Computed values

formula, symmetry, functional, result
AgPtO2, P2/m, HSE06, computed direct gap E_g^dir 1.93 eV
ordered BiTe0.5Se2.5, P21/m, r2SCAN+D4, D_calc 5.99 g/cm³; formation energy ΔE_cp relative to the most competing phases 87 meV atom⁻¹
ZnCo2Zr2, P4/mbm, r2SCAN+rVV10, shear modulus 56 GPa; elastic modulus 146 GPa
In2GeS, I-42d, HSE06, "κ_L along the highest-κ_L direction (BTE, HSE06, 300 K) 7.55 W m-1 K-1"
KSrLaWO6, P42/nnm, HSE06, atomic volume 15.1 Å3/atom
Sr2Cu3Ga5, Ibam, r²SCAN, bulk elastic modulus 70 GPa
CrCaO4, I41/amd, HSE06+D3, magnetic moment per atom 0.00 μB/atom
Cu5O2(AsO4)2, P-1, "r2SCAN+U, from the elastic constants", longitudinal elastic wave velocity of the polycrystalline aggregate 5.34 km/s; polycrystalline shear wave velocity v_s 2.90 km/s; elastic Debye temperature 409 K